Simulation summary

[r²SCAN+rVV10 with HSE06 band edges] LaSn3(110) on top of IrSb3(110) (remark: this method failed a lab check: a barrier's change between two metals on one substrate): electron injection barrier = 0.80 eV, hole injection barrier = -0.10 eV
[DFT-r2SCAN] MnGa2Se2S2 (P1): Mn RMS displacement per axis at 0 K = 0.051 angstrom, Ga RMS displacement per axis at 0 K = 0.045 angstrom, Se RMS displacement per axis at 0 K = 0.044 angstrom, S RMS displacement per axis at 0 K = 0.053 angstrom
[r²SCAN + spin-orbit coupling] MoBr2Cl (Pmmn): orbital moment μL of Mo for b-axis magnetisation = -0.020 Bohr magnetons, orbital contribution to the Mo magnetic moment with spins oriented along the c axis = -0.025 Bohr magnetons
[PBE0] rhombohedral perovskite lanthanum aluminum oxide, Mg substituting for Al next to Sr substituting for La (remark: the host may rearrange around Mg_Al–Sr_La(+1); a level of Mg_Al–Sr_La may be missing): pairing energy for Mg_Al⁺ + Sr_La⁰ ⇌ (Mg_Al–Sr_La)⁺ (positive if bound) = 0.46 eV
[GW (G0W0 from r²SCAN)] CuBeGaSe3 (Cm): theoretical lowest direct bandgap = 1.98 eV, theoretical electronic band gap Eg with SOC included = 1.96 eV, theoretical SOC-corrected minimum direct gap = 1.96 eV
[r²SCAN with HSE06 band edges] ordered Hf0.75Ti0.25O2 (P-1), Nb substituting for Ti (remark: further charges may be stable): (+/0) thermodynamic transition level below the conduction band edge = 0.72 eV
[r²SCAN+U] Sr2FeGaO5 (Cmc21): mean Fe spin magnetic moment including the spin polarization it induces = 5 Bohr magnetons
[DFT-HSE06] stannite-type CuZn2InSe4, Se vacancy: (2+/0) thermodynamic transition level above the valence band edge = 0.52 eV, (2+/0) thermodynamic transition level below the conduction band edge = 0.91 eV
[DFT-r2SCAN] LiBO2 (I-42d): hole polaron effective mass = 4.6 m_0
[DFT-r2SCAN] Ti3Co2Zn3 (P-62m): mean spins by Hirshfeld partitioning (Co) = 0.69 μB
[r²SCAN+rVV10 with HSE06 band edges] alpha-V2O5 (Pmmn), Ti on V's site: unpaired-electron count n_unp at a net charge of +1 = 0.00
[DFT-r2SCAN] Sr5Ag (P4/mmm): total magnetic moment per atom = 0.00 μ_B/atom
[HSE06 + spin-orbit coupling] lanthanum diselenide (LaSe2) (P21/c): intrinsic thermopower at 300 K with a scattering rate proportional to the density of states = -861 μV/K
[r²SCAN + spin-orbit coupling] Ni5Rh2Cu (I4/mmm): orbital contribution to the Rh magnetic moment with spins oriented along the c axis = 0.063 Bohr magnetons, orbital moment of Rh for a-axis magnetisation = 0.066 Bohr magnetons
[DFT-r2SCAN] Cu3Si (Pmmn): lowest-energy plasmon = 17.40 eV
[r²SCAN + spin-orbit coupling] LaCo2GaN (Cmcm): magnetocrystalline anisotropy K = 0.55 MJ/m³, E_MCA = 0.13 meV per magnetic atom
[DFT-r2SCAN] LaAuAl (P-6m2): Vzz at the Au nucleus = 55.2 ×10²¹ V/m², electric field gradient asymmetry η at the gold nucleus = 0.00, absolute value of the nuclear quadrupole coupling constant of gold = 730 MHz, highest ν_NQR(Au) = 365 MHz
[HSE06 + spin-orbit coupling] Ba2SrBi2 (Cmc21): intrinsic Scc(600 K) = -12 μV/K
[r²SCAN+rVV10] Sr2CaPd3Sb4 (P-4m2): stiffness coefficient c44 = 22.5 GPa
[r²SCAN + spin-orbit coupling] Hf2Co3Zn2 (C2/m): orbital magnetic moment of hafnium with spins along [0.73 0 1] = -0.009 Bohr magnetons, orbital magnetic moment of hafnium with spins along [1 0 −0.64] = -0.012 Bohr magnetons
[r²SCAN + spin-orbit coupling] ScTa2Mn9 (R-3m): orbital magnetic moment of tantalum with spins along [0.50 1 −0.59] = -0.013 Bohr magnetons, orbital magnetic moment of tantalum with spins along [0.50 1 0.05] = -0.009 Bohr magnetons
[r²SCAN with HSE06 band edges] yttrium(III) borohydride (Y(BH4)3) (Fm-3c), Y self-interstitial (remark: further charges may be stable): unpaired-electron count n_unp at a net charge of +1 = 2
[r²SCAN + spin-orbit coupling] Fe2Ni3Pd2 (C2/m): magnetocrystalline anisotropy K = 0.046 MJ/m³, E_MCA = 0.0050 meV per magnetic atom
[r²SCAN+rVV10] Cs2AgHgBr5 (Cmc21): Vzz at the Hg nucleus = -20.7 ×10²¹ V/m², electric field gradient asymmetry η at the mercury nucleus = 0.55, absolute value of the nuclear quadrupole coupling constant of mercury = 193 MHz, highest ν_NQR(Hg) = 101 MHz